[PBEsol] Hg1 Se2 Zr1 (R-3m) (remark: without LO-TO splitting): ω_max(Γ) = 256 cm^-1
[PBEsol] Be1 Cu2 Sn1 Te4 (I-42m) (remark: without LO-TO splitting): ω_max(Γ) = 476 cm^-1